Calculated properties

rhombohedral ordered In0.5Ga0.5Bi in R3m was studied in PBE, where its N(E) within ~0.2 eV of E_F equals 0.146 states/eV per atom.
Within LDA, CuHfN2 in P3m1 (-3% uniaxial strain along [0001]) is found to have a N(E) within ~0.2 eV of E_F of 0.819 states/eV per atom, an average Fermi velocity of 2.689 10⁵ m/s and a strain energy E_s of 10.81 meV atom⁻¹.